Simulation summary

Crystal, System, Functional, Remark, "E_seg (best site, relative to the matching site in bulk NiAl, negative if bound) [eV]"
substitutional Mn on Ni sites at the Σ3 (112)[1-10] STGB in CsCl-structured NiAl, 1.24 solute atoms per nm², RPBE, not checked against measurements, -0.25